{"compound": "YAgAuZn", "space_group": "F-43m", "method": "DFT (r2SCAN)", "number of electrons in occupied 4d states per Y atom": 2.6, "barycentre of the filled part of the Y 4d band referenced to the Fermi energy [eV]": -2.46, "number of electrons in occupied 4d states per Ag atom": 9.8, "barycentre of the filled part of the Ag 4d band referenced to the Fermi energy [eV]": -4.74, "number of electrons in occupied 5d states per Au atom": 9.6, "barycentre of the filled part of the Au 5d band referenced to the Fermi energy [eV]": -4.79}
{"compound": "Y₄ZrIr₅", "space_group": "P4/mmm", "method": "DFT (r2SCAN)", "number of electrons in occupied 4d states per Y atom": 2.1, "barycentre of the filled part of the Y 4d band referenced to the Fermi energy [eV]": -2.86, "number of electrons in occupied 4d states per Zr atom": 2.9, "barycentre of the filled part of the Zr 4d band referenced to the Fermi energy [eV]": -3.61, "number of electrons in occupied 5d states per Ir atom": 8.1, "barycentre of the filled part of the Ir 5d band referenced to the Fermi energy [eV]": -2.71}
{"compound": "ScAuZnGa", "space_group": "F-43m", "method": "DFT (r2SCAN)", "number of electrons in occupied 4s states per Ga atom": 1.4, "barycentre of the filled part of the Ga 4s band referenced to the Fermi energy [eV]": -6.81, "number of electrons in occupied 4p states per Ga atom": 2.8, "barycentre of the filled part of the Ga 4p band referenced to the Fermi energy [eV]": -3.41}
{"compound": "Y₃AgGa", "space_group": "Cmcm", "method": "DFT (r2SCAN)", "number of electrons in occupied 4d states per Y atom": 2.0, "barycentre of the filled part of the Y 4d band referenced to the Fermi energy [eV]": -1.61, "number of electrons in occupied 4d states per Ag atom": 9.7, "barycentre of the filled part of the Ag 4d band referenced to the Fermi energy [eV]": -5.23, "number of electrons in occupied 4s states per Ga atom": 1.2, "barycentre of the filled part of the Ga 4s band referenced to the Fermi energy [eV]": -6.25}
{"compound": "LaIr2O6", "space_group": "P-31m", "method": "DFT (r2SCAN)", "number of electrons in occupied 5d states per La atom": 1.0, "barycentre of the filled part of the La 5d band referenced to the valence band edge Ev [eV]": -4.46, "number of electrons in occupied 4f states per La atom": 0.2, "barycentre of the filled part of the La 4f band referenced to the valence band edge Ev [eV]": -3.02, "number of electrons in occupied 5d states per Ir atom": 6.5, "barycentre of the filled part of the Ir 5d band referenced to the valence band edge Ev [eV]": -3.72}
{"compound": "CaCuZn₃", "space_group": "Cmcm", "method": "DFT (r2SCAN)", "number of electrons in occupied 3d states per Cu atom": 9.8, "barycentre of the filled part of the Cu 3d band referenced to the Fermi energy [eV]": -3.26, "number of electrons in occupied 3d states per Zn atom": 10, "barycentre of the filled part of the Zn 3d band referenced to the Fermi energy [eV]": -7.54}
{"compound": "Yb₃SbBr₃", "space_group": "Pm-3m", "method": "r2SCAN+rVV10", "number of electrons in occupied 5p states per Sb atom": 3.9, "barycentre of the filled part of the Sb 5p band referenced to the Fermi energy [eV]": -2.83, "number of electrons in occupied 4p states per Br atom": 5.3, "barycentre of the filled part of the Br 4p band referenced to the Fermi energy [eV]": -5.69}
{"compound": "LaRh₂Ga₉", "space_group": "P6/mmm", "method": "DFT (r2SCAN)", "number of electrons in occupied 4s states per Ga atom": 1.1, "barycentre of the filled part of the Ga 4s band referenced to the Fermi energy [eV]": -6.98, "number of electrons in occupied 4p states per Ga atom": 2.0, "barycentre of the filled part of the Ga 4p band referenced to the Fermi energy [eV]": -4.19}